Simulation summary

Task: estimate the LDA on r2SCAN+rVV10 geometries result for a free-standing (101) film of 6 cation layers cut from rutile (P42/mnm) SnO2 (with 1 NH3 taken up on each face per 27 Å² cell) (remark: not checked against measurements; sensitive to the arrangement of H).
Answer: abs. face-to-face vacuum-level offset 0.00 eV

Q: What does HSE06 on r2SCAN+rVV10 geometries give for a freestanding (100)-oriented nonpolar Pbcn Hf0.5Zr0.5O2 thin film with a thickness of 6 cation layers (Miller indices referred to a 4.9 × 5.7 × 5.2 Å cell, alternating Hf and Zr planes, 1 H2O adsorbed per 30 Å² cell on each surface) (remark: not checked against measurements; sensitive to the arrangement of H)?
A: The abs. face-to-face vacuum-level offset is 0.02 eV and the change in ionization potential relative to the bare film (from the bulk VBM, averaged over both surfaces) is -0.78 eV.

Q: What does LDA on r2SCAN+rVV10 geometries give for an unsupported MgO(210) film (NaCl structure, Fm-3m, 16 cation layers) ((2×1) surface cell of 39 Å², 2 HF adsorbed per side) (remark: not checked against measurements; sensitive to the arrangement of H)?
A: The abs. face-to-face vacuum-level offset is 0.00 eV.

Task: estimate the LDA on r2SCAN+rVV10 geometries result for a slab model of the antipolar orthorhombic Pbca ZrO2 (100) surface (free-standing, 6 cation layers) (planes indexed using lattice constants 10.1, 5.3, 5.1 Å, after adsorption of 1 HF on each face of the 27 Å² cell) (remark: not checked against measurements; sensitive to the arrangement of H).
Answer: abs. face-to-face vacuum-level offset 0.02 eV

Q: What does LDA on r2SCAN+rVV10 geometries give for a free-standing (-111) film of 8 cation layers cut from monoclinic (P21/c) HfO2 (with 4 H2O taken up on each face per 44 Å² cell) (remark: not checked against measurements; some molecules are loosely bound and turn easily; sensitive to the arrangement of H)?
A: The abs. face-to-face vacuum-level offset is 0.00 eV.

Q: What does HSE06 on r2SCAN+rVV10 geometries give for a substrate-free cubic CeO2 film (Fm-3m fluorite phase, (100) orientation, 6 cation layers) (H2O coverage of 2 per 29 Å² on each side) (remark: not checked against measurements; sensitive to the arrangement of H)?
A: The abs. face-to-face vacuum-level offset is 0.00 eV and the change in ionization potential relative to the bare film (from the bulk VBM, averaged over both surfaces) is -1.30 eV.

Task: estimate the r2SCAN+rVV10 result for a free-standing α-Al2O3(11-20) thin film (corundum, R-3c, 6 cation layers) (planes indexed using lattice constants 4.8, 4.8, 13.0 Å, after adsorption of 4 H2O on each face of the 36 Å² cell) (remark: not checked against measurements; some molecules are loosely bound and turn easily; sensitive to the arrangement of H).
Answer: abs. face-to-face vacuum-level offset 0.52 eV and change in ionization potential relative to the bare film (from the bulk VBM, averaged over both surfaces) -2.25 eV

Q: What does PBEsol on r2SCAN+rVV10 geometries give for a free-standing (100) film of 6 cation layers cut from rutile (P42/mnm) TiO2 (2×2 cell, with 3 × (O replaced by NH) on each face per 54 Å² cell) (remark: not checked against measurements; sensitive to the arrangement of H)?
A: The abs. face-to-face vacuum-level offset is 0.03 eV.

Task: estimate the PBEsol on r2SCAN+rVV10 geometries result for a substrate-free GeO2 film (tetragonal rutile, P42/mnm) with (110) orientation and 4 layers of cations ((2×1) surface cell of 36 Å², 4 H2O adsorbed per side) (remark: not checked against measurements; some molecules are loosely bound and turn easily; sensitive to the arrangement of H).
Answer: abs. face-to-face vacuum-level offset 0.01 eV